Simulation summary

| Crystal | Space group | Case | Method | Remark | Result |
|---|---|---|---|---|---|
| monoclinic Hf0.5Zr0.5O2, space group P21/c, anion-doped with nitrogen (3.12% of anion sites) and containing 1.56% compensating oxygen vacancies | - | epitaxially strained to the (111) plane of the polar phase at 0% biaxial strain, in its own lowest-energy orientation, single Hf16Zr16O61N2 SQS | r2SCAN meta-GGA | not checked against measurements; the monoclinic phase is strongly distorted | shortest edge of the pseudocubic cell 5.093 Å; middle edge of the pseudocubic cell 5.191 Å; longest edge of the pseudocubic cell 5.412 Å |
| hexagonal La2O3 | P-3m1 | Hf on La's site next to a vacancy of La, charge -1, spin 1/2, about C1 symmetry, nucleus: La with 8 O at 2.38 to 2.89 Å, 2.79 Å from the atom with the most spin | HSE06 hybrid DFT | this charge is never the stable one; not fully relaxed; the isotropic part lacks core polarization | principal ¹³⁹La hyperfine value (smallest in size) -16.2 MHz; principal ¹³⁹La hyperfine value (middle in size) -17.6 MHz; principal ¹³⁹La hyperfine value (largest in size) -20.8 MHz |
| O interstitial close to the Si(001)/HfSiO4 interface | - | 0.5 Å into the Si from interface 2, the lower (001) face of Si against HfSiO4, bonded to 3 Si at charge +2, bonded to 2 Si at charge -2, Fermi level at the VBM of Si, against O2 molecules | HISS | one site in one model; not converged with the cell's size; its depth differs with its charge; not checked against measurements | formation energy (charge +2) -2.01 eV; formation energy (charge +1) -1.71 eV |
| amorphous In-Ga-Zn oxide (In:Ga:Zn = 1:4:1) | - | 48 Ga atoms, defect-free, quenched sample 3 | r2SCAN meta-GGA | such values missed their lab check; a learned potential made the glass | mean size of the quadrupole coupling C_Q of ⁷¹Ga (over all) 15.8 MHz; mean size of the quadrupole coupling C_Q of ⁷¹Ga (over the 31 bonded to 4 O) 16.7 MHz; mean size of the quadrupole coupling C_Q of ⁷¹Ga (over the 16 bonded to 5 O) 14.5 MHz |
| 4H-SiC | - | Cl substitutional on C neighboring a vanadium substitutional on Si, on the quasi-cubic site of C and the quasi-cubic site of Si, net spin 1 μB at charge +3 and 2 μB at charge +2 | HISS | such values missed their lab check | relaxation energy (charge +3, from the geometry of charge +2) 0.54 eV; Huang Rhys factor (charge +3, from the geometry of charge +2) 11; effective phonon energy (charge +3, along the +3/+2 configuration coordinate) 45 meV; relaxation energy (charge +2, from the geometry of charge +3) 0.55 eV; Huang Rhys factor (charge +2, from the geometry of charge +3) 11; effective phonon energy (charge +2, along the +3/+2 configuration coordinate) 45 meV |
| perovskite BaTiO3 with 6 Pb for Ba in 8 formula units | - | one quasi-random cell, stress-free, space group P4mm | DFT (PBEsol) | not checked against measurements | lowest zone-center optical phonon (40-atom cell, no LO-TO splitting) 53 cm-1; highest zone-center optical phonon (40-atom cell, no LO-TO splitting) 804 cm-1 |
| CaO | Fm-3m | tensile axis ∥ [110], all other σ_ij = 0 | r2SCAN meta-GGA | - | strain energy (at 15% tensile strain) 145.4 meV/atom |
| Ag(111) (clean surface) | - | ordered monolayer of the carboxylic acid C7H6O2 (R-COOH → RCOO* + ½ H2, R = phenyl) | r²SCAN+rVV10 on rev-vdW-DF2 geometries | this kind of calculation missed its lab check | packing density with the lowest energy per molecule (out of 3.47, 3.97 and 4.63) 4.63 molecules/nm² |